PdAu3In3Sn3 (P3m1, trigonal), neutral Pd-on-Sn antisite defect (Pd_Sn) (6-fold site), 30-atom cell, from the pure elements by r2SCAN+rVV10 → energy of formation 0.4 eV
Ta3NbV2C6 (P3m1, trigonal), neutral C vacancy (Vac_C) (site 6 of 6), 48-atom cell, from the pure elements by r²SCAN → energy of formation 0.1 eV